Computed values

With r²SCAN molecular dynamics, we obtain for the recoil ejection of Cu from the surface of bare Cu(100) (kick along the outward normal to the Cu atom, which has 8 Cu-Cu bonds to the surface and is outermost, 1.01 nm² cell at 0 K) (remark: not checked against measurements; may be off, as the trajectory didn't conserve energy well) an estimated outward translational energy of the desorbed Cu atom after a recoil of 5.133 eV of 0.10 eV.